ZrCl4 adsorbed on OH/H2O-terminated AlN(0001), 3 OH and 1 H2O per 4 top Al atoms (not dissociated, surface concentration 1.00E14 cm-2) was studied in r2SCAN+rVV10 (remark: partly dissociated, with a bond stretched by over 18%; the slab has an unscreened polarization field; the surface is metastable, as it has a lower form; a bond of the surface opens), where its shortest Zr(adsorbate)-O(surface) bond length equals 2.15 Å, its minimum H-bond length, surface O-H···Cl (H···acceptor distance) equals 1.91 Å and its largest change in Zr-Cl bond length on adsorption equals 0.421 Å.